First-principles data

Si–H cleavage reaction of SiH3-H with HF2⁻ in water, associative pathway, 3 additional explicit waters, etchant concentration 1 mol/L | ωB97M-V/SMD//B3LYP-D4 (remark: this method missed its lab check) | free energy of activation ΔG_act (25 °C, max. rise from reactants or any prior minimum) 69.5 kJ mol⁻¹ | per-bond log10 TST rate (rate in s⁻¹) for 1 M etchant at T = 25 °C 0.6 | dilute-limit log k at 25 °C (k = second-order Eyring rate constant per bond in M⁻¹ s⁻¹) 0.6
wet-etch step in which aqueous H2O2 breaks the Sc-O bond of the Sc2O3 cluster model Sc(OH)2(H2O)-OSc(OH)2(H2O) while keeping its own O-O bond, 1 M etchant, 3 extra explicit solvent waters, competing path to the lowest found, bond from metal to incoming group forms first | ωB97M-V/C-PCM//B3LYP-D4 (remark: this method missed its lab check; the metal has fewer neighbors than in many solids, so may react far more easily than its film; the metal may hold too few waters; ωB97M-V's barriers on metals are below measured ones; forms with a further bridge, which can be much lower, were left out) | free energy of activation ΔG_act (25 °C, max. rise from reactants or any prior minimum) 71.7 kJ mol⁻¹
breaking of the Sc-O bond in a cluster model of Sc2O3, ScF2(H2O)-OSc(OH)2(H2O), on reaction with HF in the aqueous phase, 1 M etchant, 3 more waters treated explicitly, bond from the metal to the incoming group forms first | PBE0-D3(BJ)/SMD//B3LYP-D4 (remark: this method missed its lab check; rough, as its top isn't a saddle; the metal has fewer neighbors than in many solids, so may react far more easily than its film; the metal may hold too few waters; ωB97M-V's barriers on metals are below measured ones; forms with a further bridge, which can be much lower, were left out) | free energy of activation ΔG_act (25 °C, max. rise from reactants or any prior minimum) 40.6 kJ mol⁻¹ | per-bond log10 TST rate (rate in s⁻¹) for 1 M etchant at T = 25 °C 5.7
the aqueous cleavage of the Ga-P bond of Ga(OH)2(H2O)-PH2 (a cluster model of GaP) by OH⁻, 6 further explicit waters, etchant at 1 mol/L, an alternative to the lowest path found, hydrolysis | ωB97M-V/SMD//B3LYP-D4 (remark: this method missed its lab check; the metal has fewer neighbors than in many solids, so may react far more easily than its film; the metal may hold too few waters; ωB97M-V's barriers on metals are below measured ones) | free energy of activation ΔG_act (25 °C, max. rise from reactants or any prior minimum) 101.6 kJ mol⁻¹
oxidative attack of the HO2⁻ ion in water on the Si–Si bond of SiF2-Si at a (100)-type edge of the hydrogen-terminated Si10 cage model of silicon, 3 additional explicit water molecules, 1 M etchant, stepwise oxidation | PBE0-D3(BJ)/SMD//B3LYP-D4 (remark: this method missed its lab check; rough, as its top isn't a saddle) | free energy of activation ΔG_act (25 °C, max. rise from reactants or any prior minimum) 36.3 kJ mol⁻¹ | per-bond log10 TST rate (rate in s⁻¹) for 1 M etchant at T = 25 °C 6.4
reaction of water with Si(OH)3–CH2SiH3 (model compound for SiC or SiCO) that cleaves the Si–C linkage in aqueous solution, no further explicit waters, etchant at 1 mol/L, an alternative to the lowest path found, dissociative path | PBE0-D3(BJ)/SMD//B3LYP-D4 (remark: this method missed its lab check) | free energy of activation ΔG_act (25 °C, max. rise from reactants or any prior minimum) 202.7 kJ mol⁻¹
the aqueous cleavage of the Si-N bond of Si(NHSiH3)2(NH2)-NHSiH3 (a cluster model of silicon nitride) by water, 3 further explicit waters, in pure water, associative path | ωB97M-V/C-PCM//B3LYP-D4 (remark: this method missed its lab check; ωB97M-V's Si-N barriers are far below those from measured etch rates) | free energy of activation ΔG_act (25 °C, max. rise from reactants or any prior minimum) 90.8 kJ mol⁻¹ | log10(k_Eyring/s⁻¹) per bond at 25 °C in pure water -3.1
the aqueous cleavage of the Si-O bond of Si(OH)3-OSiH3 (a cluster model of SiO2) by OH⁻, 1 further explicit water, etchant at 1 mol/L, associative path | ωB97M-V/C-PCM//B3LYP-D4 (remark: this method missed its lab check; with so few waters the separated reactants lie too high, so the etchant seems too reactive) | free energy of activation ΔG_act (25 °C, max. rise from reactants or any prior minimum) 41.7 kJ mol⁻¹ | per-bond log10 TST rate (rate in s⁻¹) for 1 M etchant at T = 25 °C 5.5
H2O2 oxidation of the Ge–Ge linkage of GeH2(OH)-GeH3 (a molecular model of germanium) in water, etchant conc. 1 M, 3 added explicit waters, alternate to the lowest path located, single-step oxidation mechanism | ωB97M-V/SMD//B3LYP-D4 (remark: this method missed its lab check; probably too high, as this functional overestimates saddles with a long O-O bond; ωB97M-V's barriers for Ge and SiGe are far above those from measured etch rates) | free energy of activation ΔG_act (25 °C, max. rise from reactants or any prior minimum) 171.9 kJ mol⁻¹
the aqueous cleavage of the Si-Ge bond of SiH(GeH3)(OH)-GeH3 (a cluster model of SiGe) by HF, 3 further explicit waters, etchant at 1 mol/L, an alternative to the lowest path found, associative path | ωB97M-V/C-PCM//B3LYP-D4 (remark: this method missed its lab check; a structure keeps a stray imaginary mode; ωB97M-V's barriers for Ge and SiGe are far above those from measured etch rates) | free energy of activation ΔG_act (25 °C, max. rise from reactants or any prior minimum) 84.6 kJ mol⁻¹
breaking of the Si-N bond in a cluster model of SiBN, Si(OH)3-NHBH2, on reaction with HF in the aqueous phase, associative pathway, 3 additional explicit waters, etchant concentration 1 mol/L | ωB97M-V/SMD//B3LYP-D4 (remark: this method missed its lab check; ωB97M-V's Si-N barriers are far below those from measured etch rates) | free energy of activation ΔG_act (25 °C, max. rise from reactants or any prior minimum) 73.4 kJ mol⁻¹ | per-bond log10 TST rate (rate in s⁻¹) for 1 M etchant at T = 25 °C -0.1 | dilute-limit log k at 25 °C (k = second-order Eyring rate constant per bond in M⁻¹ s⁻¹) -0.1
the aqueous cleavage of the Hf-N bond of Hf(OH)3-NH2 (a cluster model of the oxidised surface of a nitride of Hf) by HCl, 3 further explicit waters, etchant at 1 mol/L, its parts already together, a path on which the metal first binds the new group | PBE0-D3(BJ)/SMD//B3LYP-D4 (remark: this method missed its lab check; the metal has fewer neighbors than in many solids, so may react far more easily than its film; the metal may hold too few waters; ωB97M-V's barriers on metals are below measured ones) | free energy of activation ΔG_act (25 °C, max. rise from reactants or any prior minimum) 57.8 kJ mol⁻¹ | log10 of the per-bond transition state theory rate in s⁻¹ at 25 °C with 1 M preformed etchant complex 2.7
aqueous cleavage of the Si-O bond of Si(OH)2-O in the ring Si(OH)2O(SiH2O)4 (a cluster model of SiO2) by water, +3 explicit H2O, pure H2O, associative, not the lowest path found | LC-ωPBE-D3(BJ)/SMD//B3LYP-D4 (remark: this method missed its lab check) | free energy of activation ΔG_act (25 °C, max. rise from reactants or any prior minimum) 78.3 kJ mol⁻¹
Si–Ge bond cleavage in Si(GeH3)(OH)2-GeH3 (SiGe cluster model) by HF with acetic acid in aqueous solution, reactants plus 3 explicit H2O, preformed etchant complex conc. 1 M, associative mechanism | r2SCAN-D4/SMD//B3LYP-D4 (remark: this method missed its lab check; ωB97M-V's barriers for Ge and SiGe are far above those from measured etch rates) | free energy of activation ΔG_act (25 °C, max. rise from reactants or any prior minimum) 48.2 kJ mol⁻¹ | log10 of the per-bond transition state theory rate in s⁻¹ at 25 °C with 1 M preformed etchant complex 4.3
Ge(SiH3)(OH)2-H + HF (Ge-H cleavage in water, SiGe cluster model), microsolvated by 3 additional H2O, c(etchant) = 1 mol/L, direct path without an adduct | ωB97M-V/SMD//B3LYP-D4 (remark: this method missed its lab check; a lower path may exist; ωB97M-V's barriers for Ge and SiGe are far above those from measured etch rates) | free energy of activation ΔG_act (25 °C, max. rise from reactants or any prior minimum) 115.5 kJ mol⁻¹ | per-bond log10 TST rate (rate in s⁻¹) for 1 M etchant at T = 25 °C -7.4 | dilute-limit log k at 25 °C (k = second-order Eyring rate constant per bond in M⁻¹ s⁻¹) -7.4
aqueous cleavage of the Si-F bond of Si(OSiH3)(OH)2-F (a cluster model of fluorinated SiO2) by OH⁻, associative pathway, 3 additional explicit waters, etchant concentration 1 mol/L | ωB97M-V/C-PCM//B3LYP-D4 (remark: this method missed its lab check) | free energy of activation ΔG_act (25 °C, max. rise from reactants or any prior minimum) 44.8 kJ mol⁻¹ | per-bond log10 TST rate (rate in s⁻¹) for 1 M etchant at T = 25 °C 4.9